Calculated properties

Crystal  Space group  System  Method  Result
Ti3AuC  Cmcm  neutral Ti-on-Au antisite, 30-atom cell  PBEsol  electronic DOS in a window of about ±0.4 eV centered on the Fermi energy 0.828 states/eV per atom
TiNb2Si6  C222  -  SCAN+rVV10  electronic DOS in a window of about ±0.4 eV centered on the Fermi energy 0.277 states/eV per atom
tantalum arsenide  Cmcm  -  HSE06  electronic DOS in a window of about ±0.4 eV centered on the Fermi energy 0.367 states/eV per atom
Ba2NiO4  I4/mmm  neutral nickel monovacancy, supercell size: 35 atoms  HSE03  net μ_spin per cell 4 μB; maximum local spin moment 0.856 μB
SrNiTeO6  P312  (11-20) surface, 5.0 Å film  HSE06  γ_surf 0.92 J m-2
Zn7S3Te4  Imm2  -  Stillinger-Weber (force field)  bulk modulus 86 GPa
MgAl2HfO6  R3  -  PBEsol  E_form -3.14 eV/atom
RbH2OF  Pnma  -  HISS  theoretical smallest direct gap 8.416 eV